Calculated properties

According to DD-PBE0 on HSE06 geometries, Ca replacing Al adjacent to Li replacing Al in wurtzite aluminum nitride (charge -2, spin 1/2, about Cs symmetry, nucleus: N with 2 Al at 1.83 Å, 1 Li at 2.07 Å and 1 Ca at 2.16 Å, with the most spin) has an isotropic ¹⁴N hyperfine coupling a of 22.9 MHz, an axial ¹⁴N hyperfine coupling b (A∥ = a + 2b) of 36.3 MHz, a quadrupole coupling eQVzz/h of ¹⁴N of 5.91 MHz and a net spin on the atom (in its Voronoi cell) of 0.784 electrons.

According to HSE06, Be replacing Ga adjacent to a Ga monovacancy in hexagonal gallium nitride (charge -2, spin 1, about C1 symmetry, nucleus: N with 3 Ga at 1.92 to 1.93 Å, 3.63 Å from the atom with the most spin) has an isotropic ¹⁴N hyperfine coupling a of 18.5 MHz, an axial ¹⁴N hyperfine coupling b (A∥ = a + 2b) of 19.2 MHz, a quadrupole coupling eQVzz/h of ¹⁴N of 4.12 MHz, a field-gradient asymmetry η of 0.04, a net spin on the atom (in its Voronoi cell) of 0.845 electrons and a net s spin on the atom (in its PAW sphere) of 0.024 electrons.

At the PBEsol on HSE06 geometries level, C on B's site next to a vacancy of N in h-BN in P63/mmc (at the measured lattice, charge -1, spin 1/2, about C1 symmetry, nucleus: N with 2 B at 1.47 to 1.56 Å and 1 C at 1.60 Å, 1.6 Å from the atom with the most spin) (remark: this charge is never the stable one) shows an isotropic ¹⁴N hyperfine coupling a of -2.61 MHz, an axial ¹⁴N hyperfine coupling b (A∥ = a + 2b) of 3.55 MHz, a quadrupole coupling eQVzz/h of ¹⁴N of 3.13 MHz and a net spin on the atom (in its Voronoi cell) of 0.058 electrons.